DFT results

VPdGa2 (P4/mmm) was studied in r2SCAN, where its quadrupole coupling size (Pd) equals 111 MHz, its highest NQR line (Pd) equals 33.2 MHz, its field gradient Vzz (Ga) equals -5.04 ×10²¹ V/m², its field gradient's asymmetry (Ga) equals 0.00, its quadrupole coupling size (Ga) equals 20.8 MHz and its highest NQR line (Ga) equals 10.4 MHz.
Within r2SCAN, Mn3VS8 (P6_3mc) is found to have a log moment slope with log volume of 0.80 and a hydrostatic bulk modulus of 62.5 GPa.
Within r2SCAN+U, CaV4O10 (Pmm2) is found to have a field gradient Vzz (Ca) of -3.17 ×10²¹ V/m², a field gradient's asymmetry (Ca) of 0.03, a quadrupole coupling size (Ca) of 3.13 MHz and a highest NQR line (Ca) of 0.670 MHz.
Within r2SCAN, AcAuAsH (P3m1) is found to have a hole mass (in the ab plane) of 0.13 m_e and a hole mass (along c) of 0.51 m_e.
Within r2SCAN, Sc4CoIr (C2/c) is found to have a states at the Fermi level per eV per atom of its element (Sc 3d) of 0.62, a states at the Fermi level per eV per atom of its element (Co 3d) of 0.24 and a states at the Fermi level per eV per atom of its element (Ir 5d) of 0.21.
SrLaCu2Si2 (P-3m1) was studied in r2SCAN, where its field gradient Vzz (Sr) equals -4.20 ×10²¹ V/m², its field gradient's asymmetry (Sr) equals 0.00, its quadrupole coupling size (Sr) equals 31.0 MHz, its highest NQR line (Sr) equals 5.16 MHz, its field gradient Vzz (La) equals -3.64 ×10²¹ V/m² and its field gradient's asymmetry (La) equals 0.00.
Within r2SCAN, CdReF6 (R-3) is found to have a calculated least direct gap of 2.53 eV and a calculated band gap with spin-orbit coupling of 2.21 eV.
Ti6NbZn5 (Cmmm) was studied in r2SCAN, where its elastic constant (C44) equals 87.1 GPa, its elastic constant (C55) equals 80.4 GPa and its elastic constant (C66) equals 1.1 GPa.
CaBiRuO6 (P-31c) was studied in r2SCAN, where its elastic constant (C11) equals 223 GPa, its elastic constant (C12) equals 113 GPa, its elastic constant (C13) equals 62.3 GPa, its elastic constant (C33) equals 95.2 GPa, its elastic constant (C44) equals 46.5 GPa and its elastic constant (C15) equals 9.4 GPa.
Within r2SCAN, Ca5NbN5 (Cm) is found to have an electrons per atom (filled shells, Nb 4d) of 3.1, a band centre from the valence band top (filled shells, Nb 4d) of -2.93 eV, an electrons per atom (filled shells, N 2p) of 4.6 and a band centre from the valence band top (filled shells, N 2p) of -1.67 eV.
Within r2SCAN, CaCu5-type LaCu5 is found to have a states at the Fermi level per eV per atom of its element (La 5d) of 1.35, a states at the Fermi level per eV per atom of its element (La 4f) of 0.091 and a states at the Fermi level per eV per atom of its element (Cu 3d) of 0.16.
Within r2SCAN, PdPtBi (C2/m) is found to have an interband ε2 (0.5 eV) of 63, an interband ε2 (0.75 eV) of 48, an interband ε2 (1 eV) of 44, an interband ε2 (1.25 eV) of 36, an interband ε2 (1.5 eV) of 29 and an interband ε2 (2 eV) of 19.